Calculated properties

Formula  Symmetry  Case  Functional  Remark  Surface energy [J/m2]
(101̄1)-oriented ilmenite-type magnesium titanate surface  -  8.3 Å film  HISS  doubtful: it includes the strain energy of another functional's geometry  1.5
(010)-oriented MgSiPAs surface  Cc  4.1 Å film  SevenNet-l3i5 (machine-learned potential)  -  0.6